* orthorhombic antimony selenide in Pnma, #62, lithium replacing antimony (LiSb), 4c site, 6-fold coordinated by selenium, average site–Se distance 2.95 Å: DD-RSH-CAM ε(0/-2) − E_v 0.40 eV, E_c − ε(0/-2) 0.97 eV
* single Fe adatom at a type-A step edge (square microfacet) of Ir(111): transition-state theory on RPBE with r2SCAN+rVV10's prefactor (remark: the same calculation in r2SCAN+rVV10 missed its lab check on barriers) edge-diffusion jump rate per path along the base of the step at 25 °C 0.84 s⁻¹, edge-diffusion jump rate per path along the base of the step at 100 °C 320 s⁻¹, edge-diffusion jump rate per path along the base of the step at 250 °C 280000 s⁻¹, edge-diffusion jump rate per path along the base of the step at 400 °C 1.2e+07 s⁻¹